{"formula": "MgCu4Sn-type MgYNi4", "xc": "r2SCAN", "near-Fermi-level density of states (DOS, window half-width ≈ 0.4 eV) [states/eV per atom]": 0.799}
{"formula": "Fe5S4", "sg": "I4/m, No. 87", "xc": "r2SCAN", "near-Fermi-level density of states (DOS, window half-width ≈ 0.4 eV) [states/eV per atom]": 0.766, "spin polarization ratio near the Fermi energy [%]": -20.37, "largest on-site spin moment [Bohr magnetons]": 1.852}